Calculated properties

compound, space group, system, functional, tuned share of exact exchange at short range [%], spread of the Wannier function that it's tuned on [Å²]
Lu₂MoO₆, No. 15, -, an optimally tuned hybrid (PBE-based), 29.2, 1.16
BaIn2Te2S2, Cccm, -, an optimally tuned hybrid (PBE-based), 34.3, 3.19
BiCuOS, No. 129, -, an optimally tuned hybrid (PBE-based), 24.4, 0.72
β-LiGaO₂, -, -, an optimally tuned hybrid (PBE-based), 30.3, 0.95
ZnGa₂S₄, No. 111, -, an optimally tuned hybrid (PBE-based), 29.7, 1.99
Al₂TeS₅, No. 1, -, an optimally tuned hybrid (PBE-based), 38.9, 1.98
Pb₂Pa₂O₇, No. 65, -, an optimally tuned hybrid (PBE-based), 20.5, 1.44
marcasite-type RuAs₂, -, permittivity: HSE06, "an optimally tuned hybrid (PBE-based, from HSE06's permittivity)", 9.5, 5.00